Cd2 F9 K3 Mg1 [P-3m1, trigonal] by GGA-PBEsol -> ΔH_f -2.69 eV/atom
Ta3NbC4 [Cmmm], neutral Nb-on-Ta antisite (site 1 of 2), 32-atom cell by GGA-PBEsol -> density of states N(E) averaged over approximately E_F ± 0.4 eV 0.324 states/eV per atom
Ag4 Ge1 Pb2 S8 Si1 [C2, monoclinic] by GGA-PBEsol -> density of states N(E) averaged over approximately E_F ± 0.4 eV 0.114 states/eV per atom
rock salt InN [Fm-3m, cubic], (001) surface plane, 11.8 Å film by GGA-PBE -> density of states N(E) averaged over approximately E_F ± 0.2 eV 0.088 states/eV per atom
Ga1 Se1 [C2/m, monoclinic], freestanding sheet, 1 layer by HSE06@PBE -> EA 3.28 eV [experimental value: Ga1 Se1 (phase not stated): electron affinity = 3.35 eV]
Sr2HfSnO6 [I4/m], (100) surface, 5.7 Å film by revPBE -> EA 1.72 eV
Co1 Ru1 Si2, (100)-oriented slab, about 9 Å thick by GGA-PBE -> workfunction 4.40 eV
Al2 Ga1 N4 Sc1 [Pm, monoclinic], O substitutional on N (next to 1 Al, 2 Ga and 1 Sc), under +1.6% of biaxial strain in the (001) plane ({10-10} on the underlying hexagonal axes), 12.5% O by GGA-PBE (remark: doubtful) -> total spin magnetic moment of the cell 0.196 μ_B, largest atomic spin magnetic moment 0.037 μ_B
KCrS2 [R-3m], (11-20) surface, 5.4 Å film by GGA-PBEsol -> workfunction 3.22 eV
α-NaAlO2, Pb substitutional on Al, under +1.2% of biaxial strain in the (0001) plane (on the ordered crystal's own axes), 1 in 7 by GGA-PBE -> cell parameter a 2.935 Å, cell length c 16.45 Å, average bond length at the dopant site (6 nearest neighbors) 2.250 Å, per-atom volume change ΔV/V_0 2.338 %
TiSi [Cmmm] by RPBE -> density of states N(E) averaged over approximately E_F ± 0.2 eV 0.592 states/eV per atom, mean Fermi velocity ⟨v_F⟩ 4.482 10⁵ m/s
InGaNSb [P3m1], (11-20) surface, 5.8 Å film by r²SCAN (remark: doubtful: it includes the strain energy of another functional's geometry) -> specific surface energy 0.38 J/m²
diopside (CaMgSi2O6) [C2/c, monoclinic], Cu substitutional on Mg, 1 in 4 by GGA-PBEsol -> total spin magnetic moment of the cell 1 μ_B, largest atomic spin magnetic moment 0.658 μ_B
BiSbI6 [R3], sheet, 2 layers by HSE06@PBE -> ionization potential (IP) 6.54 eV
Ge1 Mg1 O4 Sn2 [Pm, monoclinic] by rVV10 -> theoretical largest eigenvalue gap in the neighborhood of the Fermi level 1.015 eV, theoretical ε(lowest unoccupied) − ε(highest occupied) 1.015 eV
Ge1 Pd3 Pt3 Si2 [P-6, hexagonal] by MS2 (remark: doubtful: it includes the strain energy of another functional's geometry) -> ΔH_f -0.64 eV/atom
Mg8 S1 Se4 Te3 [R-3m, rhombohedral] by PET-OMAD-S (machine-learned potential) -> Hill shear modulus 37.00 GPa, modulus of elasticity (Hill average) 91.72 GPa, single-crystal elastic constant C11 106.5 GPa, single-crystal elastic constant C12 33.47 GPa, single-crystal elastic constant C13 35.83 GPa, single-crystal elastic constant C33 104.9 GPa
ordered Zr0.25Ti0.75N [Cmmm, orthorhombic], P substitutional on N (next to 5 Ti and 1 Zr), 1 in 16 by MACE-MPA-0 (machine-learned potential) -> substitutional energy 1.98 eV
Gd1 N1, (001)-oriented slab, about 10 Å thick, with Y for the outermost Gd by GGA-PBE -> nearest-neighbor distance averaged over all atoms 2.344 Å, vertical distance between the top and bottom atoms 7.285 Å, nearest-neighbour distance from a substitution site to the rest of the slab 2.338 Å
Ag2 Al1 Sc1 [Fm-3m, cubic] by MACE-MPA-0 (machine-learned potential) -> ΔH_f -0.33 eV/atom
Al4 O1 S1 Se1 Te1, freestanding sheet by HSE (remark: doubtful) -> ionization potential (IP) 5.09 eV
wurtzite MgTe, (10-10) surface plane, 16.0 Å film by DFT-LDA -> ionization potential (IP) 6.02 eV
ordered In0.5Ga0.5S [P6_3mc, hexagonal], freestanding sheet, 2 layers by DFT-LDA (remark: doubtful) -> EA 5.18 eV
zinc blende AlAs [F-43m, cubic], (110) surface plane, 12.2 Å film by r²SCAN -> ionization potential (IP) 5.63 eV [experimental value: AlAs (F-43m): ionisation energy = 6 eV]